HSE06 on r2SCAN geometries predicts that an O atom (bonded to 2 In and 2 Zn; 2.68 Å from the defect) at an O vacancy holding two H (charge 0; as two H on metals; the missing O was bonded to 2 In and 1 Ga; nearest metals Ga at 1.8 Å, In at 2.1 Å, Zn at 3.0 Å, In at 3.2 Å and Zn at 3.4 Å) in amorphous phase of In-Ga-Zn-O with 5:1:6 cation stoichiometry (remark: such values missed their lab check; a learned potential made the glass; includes a lasting rearrangement of the glass) has a ¹⁷O quadrupole coupling C_Q (eQV_zz/h) of -2.57 MHz.
ωB97X-D3(BJ) gives the gas-phase reaction Al(CH3CH(CH3)O)(CH3)2 + Si(NH2)(OSiH3)3 → Al(NHSi(OSiH3)3)(CH3)2 + CH3CH(CH3)OH (second reactant: a molecular model of an amino group on oxide; surface modeled: silicon oxynitride) (remark: the new group bends back onto the metal, which a surface may not allow) a length of the newly formed Al–N bond in the first product of 1.81 Å, a Mayer bond order of the new Al-N bond in the first product of 1.01 and an Al Hirshfeld charge (first product) of 0.53 e.
r2SCAN+rVV10 predicts that O_B next to an adsorbed H atom in freestanding single-layer h-BN (remark: the same atoms are lower as another defect; depends on the cell's size; not checked against measurements) has a formation energy when neutral (from O2 gas, H2 gas and α-B) of 5.31 eV.
CCSD(T)//ωB97X-D3(BJ) gives dissociative electron ionisation of an isolated BiOF molecule giving neutral BiF, O⁺ and 2 outgoing electrons (remark: not checked against measurements) a thermodynamic threshold energy at 0 K of 17.20 eV.
ωB97M-V//ωB97X-D3(BJ) predicts that gaseous GeCl2(py) (name: dichloro(pyridine)germanium) has an energy of the optimised cation relative to the vertically ionised molecule of -0.74 eV and an anion relaxation energy (E_relaxed − E_neutral geometry) of -0.40 eV.
r2SCAN+rVV10 gives the reaction C3H8(g) → CH(CH3)2* + H* (dissociative adsorption) at two neighbouring top atoms (bare Si and bare Si) on otherwise H-saturated 4H-SiC(0001) (in-plane supercell area 0.98 nm²) (remark: this method missed its lab check on barriers; a higher saddle may lie on the way; a spin crossing wasn't calculated) an activation energy from the adsorbed state of 0.84 eV, an activation energy of the reverse reaction of 2.96 eV and an Ea,overall (largest energy increase from any state to a later one) of 0.84 eV.
RPBE ΔSCF on r2SCAN+rVV10 geometries predicts that a Br atom (bonded to Br) of intact adsorbed Br2 on Ir(111), with a quarter layer of O in fcc hollows (2×2) (coverage 0.98 per nm²) (remark: at best metastable, as a reacted form is lower) has a Br 3d5/2 core-level binding energy relative to EF (calibrated against one experimental peak) of 66.96 eV.
one-shot HSE06 on r2SCAN+rVV10 orbitals and geometries predicts that an unsupported 6-cation-layer HfO2 (001) slab cleaved from the tetragonal P42/nmc phase (reference cell for hkl: 3.6 × 3.6 × 5.2 Å, adsorbate loading per face: 2 HCl per 25 Å²) (remark: not checked against measurements; sensitive to the arrangement of H; the k-mesh can miss a band edge) has an EA (bulk band edge, mean of both faces) of 3.56 eV.
ωB97M-V//ωB97X-D3(BJ) predicts that the product complex for the gas-phase protonolysis reaction WOF4 + HI → WOF3I + HF (singlet spin state) (remark: not checked against measurements) has an enthalpy relative to the separated reactants at 298 K of 8.0 kJ mol⁻¹.
DFT (PBEsol) gives Li2MgIn intermetallic [Fm-3m, no. 225] (DFT-r2SCAN optimised crystal structure) a mean Fermi velocity vF of 10.1 ×10⁵ m/s.
PW6B95-D3(BJ)//ωB97X-D3(BJ) gives the gas-phase reaction Si(CH3)3(NHSi(CH3)3) + Si(OH)3(Si(OH)3) → Si(CH3)3(Si(OH)3) + Si(CH3)3(NHSi(OH)3) (second reactant: a molecular model of an oxygen vacancy, which is an Si-Si bond; surface modeled: silica) (remark: not checked against measurements) an enthalpy barrier at 298 K with respect to the free reactants on the singlet potential energy surface of 98.9 kJ mol⁻¹.
ωB97M-V/C-PCM//B3LYP-D4 gives SiHF3 + H2O → SiF3(OH) + H2 (in water) (pure water as a continuum only, non-dissociated solutes at 1 mol/L) (remark: checked against only a few measurements) a Gibbs free energy of reaction at 25 °C of -92.8 kJ mol⁻¹.
CCSD(T)//ωB97X-D3(BJ) gives the gas-phase dissociative ionization e⁻ + AcOEt → OAc⁺ (rearranged) + C2H5 + 2 e⁻ (parent molecule: ethyl acetate) a thermodynamic threshold energy at 0 K of 11.47 eV.
optB88-vdW//rev-vdW-DF2 gives SiBr2I2/NbSi2(10-12) (Si-terminated) (remark: the same calculation in rev-vdW-DF2 missed its lab check on binding energies) a harmonic-oscillator adsorption free energy at 10 Pa, 200 °C of 0.53 eV, a harmonic-oscillator adsorption free energy at 10 Pa, 300 °C of 0.80 eV and a harmonic-oscillator adsorption free energy at 10 Pa, 400 °C of 1.06 eV.
PBE0-D3(BJ)/SMD//B3LYP-D4 predicts that the aqueous reaction SiH(OH)(NH2)(SiH3) + H2O2 → Si(OH)2(NH2)(SiH3) + H2O (undissociated molecules at 1 mol/L in pure water, no explicit solvent) (remark: checked against only a few measurements) has a Gibbs free energy of reaction at 25 °C of -437.2 kJ mol⁻¹.
scalar-relativistic CCSD(T) predicts that a free pair of neutral hydrogen and molybdenum atoms (zero of energy at infinitely separated atoms, lowest electronic state obtained) (remark: not checked against measurements) has an interaction energy ΔE_int at 0.3 Å of 386.5 eV, an interaction energy ΔE_int at 0.35 Å of 278.2 eV, an interaction energy ΔE_int at 0.4 Å of 203.6 eV, an interaction energy ΔE_int at 0.45 Å of 150.3 eV, an interaction energy ΔE_int at 0.5 Å of 111.8 eV and an interaction energy ΔE_int at 0.6 Å of 63.25 eV.
r2SCAN ΔSCF on HSE06 geometries predicts that an O atom (bonded to 3 Al at 1.74 to 1.81 Å; 4.7 Å into the amorphous Al2O3 from the interface) in a stack of amorphous Al2O3 on amorphous Si3N4 (remark: atoms' shifts narrowly missed their lab check; one small model of the interface) has an O 1s CLS vs. mean BE inside a-Al2O3 of 0.30 eV.
r2SCAN+rVV10 gives antipolar orthorhombic (Pbca) ZrO2 with Ca on 3.12% of the cation sites and compensating vacancies on 1.56% of the O sites (clamped to the polar phase's (001) plane at -2% biaxial strain, in its own lowest orientation, one quasi-random Zr31CaO63 cell) a Bader charge of Ca (average) of 1.58 e, a Bader charge of Zr (average) of 2.68 e and a Bader charge of O (average) of -1.35 e.
PBE0-D3(BJ)//ωB97X-D3(BJ) predicts that the gas-phase dissociative ionization e⁻ + InMe2(SiCl3) → InMe2⁺ + SiCl3 + 2 e⁻ (remark: not checked against measurements) has a thermodynamic threshold energy at 0 K of 8.54 eV.
r2SCAN meta-GGA gives Al-substituting W at the [001] symmetric tilt Σ5 (310) grain boundary in CsCl-type NiAl (one impurity atom per 0.78 nm²) (remark: not checked against measurements) an E_seg,min (from a substitutional site in bulk NiAl, negative if bound) of -0.41 eV.
HSE06 on r2SCAN+rVV10 geometries predicts that a 4-layer stack of InSe in AbbA CaaC BccB CbbC stacking (anion positions in capital letters, lowest atomic plane first) (remark: not checked against measurements) has a vacuum-aligned VBM (upper-side vacuum as zero, at 0.11 of the Γ-to-K path) of -5.932 eV, a layer-projected weight of the valence band maximum (VBM) on layer 1 from the bottom of 15 %, a layer-projected weight of the valence band maximum (VBM) on layer 2 from the bottom of 36 %, a layer-projected weight of the valence band maximum (VBM) on layer 3 from the bottom of 35 %, a layer-projected weight of the valence band maximum (VBM) on layer 4 from the bottom of 14 % and a conduction band minimum at Γ relative to the top vacuum level of -4.420 eV.
transition-state theory on r2SCAN+rVV10 predicts that the reaction SiMe3(NMe2) → SiMe3* + NMe2* (with further changes of bonds; SiMe3(NMe2) = (dimethylamino)trimethylsilane) on bare C54-TiSi2(001) slab (1.57 nm² slab cell, gas phase at 10 Pa) (remark: this method missed its lab check on sticking probabilities; includes a rearrangement of the surface; the slab has a lower form) has a log10(ν / s⁻¹) of the reaction out of the adsorbed state at 250 °C of 11.9 and a log10 of the rate constant from the adsorbed state in s⁻¹ at 250 °C of 1.5.
PBE0-D3(BJ) gives the gas-phase reaction InH2(tBu) → InH2 + tBu an In-L bond length in the reactant (L = leaving ligand, bound through C) of 2.194 Å, a total Wiberg-Mayer bond order to the leaving ligand of 0.80, a relaxed force constant of the breaking bond of 167 N/m, an atoms-in-molecules (AIM) charge on the leaving ligand in the reactant of -0.36 e and a vertical bond dissociation energy, electronic energy only of 248 kJ mol⁻¹.
r2SCAN on r2SCAN+rVV10 geometries predicts that a C atom (bonded to 3 H and Si; one of 3 alike) of intact adsorbed SiHMe3 on pristine TiN(100) (coverage 0.86 × 10¹⁴ cm⁻²) has a Bader charge on C in the ground state of -0.80 e and a spread of initial-state C 1s binding-energy shifts over like sites (maximum minus minimum) of 0.09 eV.
scalar-relativistic r2SCAN predicts that a free pair of neutral silicon and tin atoms (most stable electronic state found, plus sign indicates excess positive charge on the Sn side) has a dipole moment μ at an interatomic distance of 1.3 Å of 0.22 D, a dipole moment μ at an interatomic distance of 1.4 Å of 0.33 D, a dipole moment μ at an interatomic distance of 1.5 Å of 0.43 D, a dipole moment μ at an interatomic distance of 1.6 Å of 0.53 D, a dipole moment μ at an interatomic distance of 1.8 Å of 0.69 D and a dipole moment μ at an interatomic distance of 2 Å of 0.63 D.
LAK on r2SCAN geometries predicts that a Zn atom (bonded to 3 O; to 4 O without the defect; 2.99 Å from the defect) at an O vacancy holding one H (charge -1; as H on metal; the missing O was bonded to 2 Ga and 1 Zn; nearest metals Ga at 1.7 Å, Ga at 1.8 Å, Zn at 3.1 Å, Zn at 3.3 Å and In at 3.4 Å) in a-InGaZnO4 at a low density of 5.24 g/cm³ (remark: such values missed their lab check; a learned potential made the glass; metals trap two of the electrons, and in HSE06 such forms are almost never as stable as charge +1) has a ⁶⁷Zn quadrupolar coupling constant C_Q of 56.5 MHz.
RPBE//r2SCAN+rVV10 gives the etch step (*O)3SiH + HF(g) + HF(g) → (*O)3SiF + HF(g) + H2(g) (HF replacing H, with a second HF as the proton's relay) on α-cristobalite SiO2(101) with 4.9 Si-H per nm² (A_cell = 1.63 nm²) (remark: r2SCAN+rVV10 missed its lab check on barriers) an activation energy from the adsorbed state of 1.51 eV, a ΔE‡ measured from the separated reactants of 1.25 eV and a reverse activation barrier with respect to the adsorbed final state of 2.54 eV.
LDA on r2SCAN+rVV10 geometries gives an unsupported 8-cation-layer ZrO2 (112) slab cleaved from the tetragonal P42/nmc phase (3.6 × 3.6 × 5.2 Å cell setting, -3% equibiaxial strain, adsorbate-free) (remark: not checked against measurements; it may have no barrier to the lower form; only metastable) a surface energy σ (mean of both faces, relative to the equally strained crystal) of 1.8 J/m^2, an excess energy over the strain-free bulk monoclinic polymorph (P21/c) of 559.2 meV per cation and a magnitude of the vacuum potential step across the slab of 0.00 eV.
r2SCAN meta-GGA predicts that an In atom (bonded to 5 O and 1 H; to 5 O without the defect; 1.83 Å from the defect) at interstitial H (charge -1; as H on metal; nearest metals Zn at 1.8 Å, In at 1.8 Å, Ga at 2.5 Å, Ga at 3.1 Å and In at 3.2 Å) in amorphous In-Ga-Zn oxide (In:Ga:Zn = 2:2:1) (remark: not checked against measurements; a learned potential made the glass; usually not the lowest form at this charge; without the cell's charged background, about 0.2 eV higher per unit of positive charge; with the core hole its sign may differ) has an initial-state indium 1s core-electron binding energy minus its mean value in the film without defects of -0.15 eV and an initial-state contribution to the In 1s binding energy shift, referenced to the same atom with no defect present of -0.34 eV.
B2GP-PLYP-D3(BJ)//ωB97X-D3(BJ) gives the gas-phase dissociation TaCl5(NMe3) → TaCl4(NMe3) + Cl (remark: not checked against measurements) a D_0 of 3.60 eV.
HSE06 hybrid DFT predicts that a Mo_In center in indium aluminum nitride (InAl7N8) [Cm, no. 8] (alloy with an ordered atomic arrangement) (remark: less sure for a partly filled d or f shell; the host's gap may be too narrow) has an acceptor ionization energy (0/-1) of 4.23 eV and a (0/-1) CTL below the CBM of 0.32 eV.
PBE0-D3(BJ)//ωB97X-D3(BJ) predicts that gaseous SiH2(py) (name: dihydrido(pyridine)silicon) (remark: not checked against measurements) has a vertical ionisation energy (VIE) of 6.88 eV, an adiabatic ionisation energy of 6.32 eV, a vertical electron affinity EA_v of 0.44 eV, an EA (adiabatic) of 0.82 eV and an anion vertical electron detachment energy (VEDE) of 1.09 eV.